Crystal & Space group & Method & States at the Fermi level [per eV per atom] \\
\hline
Mg3InBi & P-1 & r2SCAN+rVV10 & 0.37 \\